Computed values

| Crystal | Symmetry | Case | Method | Result |
|---|---|---|---|---|
| Ti5TaIn4 | P4/mmm, #123 | - | PET-OMat-S (machine-learned potential) | elastic stiffness coefficient c44 70.55 GPa; Poisson's ratio (Hill) 0.320; longitudinal sound velocity vl (polycrystalline) 4.426 km/s; S-wave velocity of the polycrystalline material 2.276 km/s; θD from the mean sound velocity 284.1 K |
| CoNi2Zn | I4/mmm | - | r2SCAN | lattice constant a 3.605 Å; length of lattice vector c 6.901 Å |
| MgCu4Bi | F-43m, #216 | tin replacing bismuth, 1 in every 4 substituted | r2SCAN | lattice constant a 7.118 Å; average distance from the dopant site to its 16 nearest neighbors 2.942 Å; volumetric strain based on volume per atom -1.749 % |
| Hf4IrRh3As4 | P-43m, #215 | - | LDA | ΔHf -1.0 eV atom⁻¹ |